Computed values

crystal	space group	functional	remark	formation energy from the elements [eV/atom]
Ga2In2SiO8	No. 12	DFT (PBEsol)	doubtful: it includes the strain energy of another functional's geometry	-1.90
yttrium titanium aluminum oxide Y2TiAlO6	No. 123	DFT (PBEsol)	doubtful: it includes the strain energy of another functional's geometry	-3.19
yttrium scandate (YScO3)	No. 156	SevenNet-0 (machine-learned potential)	-	-3.48
Mo-Re compound Mo3Re7	No. 156	SevenNet-l3i5 (machine-learned potential)	-	0.12
GeSi3O8	Imm2	DFT (PBE)	-	-2.35
lead tin titanium oxide Pb2SnTiO6	No. 99	DFT (PBEsol)	-	-1.94
hafnium zirconium niobium oxide HfZrNb2O8	No. 6	DFT (PBE)	-	-2.94
BAl3P2As2	No. 25	SevenNet-l3i5 (machine-learned potential)	-	-0.35
zirconium vanadium ruthenium silicide Zr2VRu3Si3	No. 38	DFT (PBEsol)	-	-0.81
B2NP	P-3m1	PET-OMat-S (machine-learned potential)	-	1.14
GaIn3N2As2	No. 160	DFT (PBE)	-	0.11
titanium molybdenum nitride TiMo5N6	No. 12	DFT (r2SCAN)	doubtful: it includes the strain energy of another functional's geometry	-0.73
InScO3	P3m1	DFT (PBE)	doubtful: it includes the strain energy of another functional's geometry	-2.45
ScY2Al2N5	R3m	DFT (PBE)	-	-1.33
ordered In0.4Ga0.6Sb	No. 160	AM05	-	-0.10
Mg2Cu3O5	Imm2	DFT (r2SCAN)	-	-1.46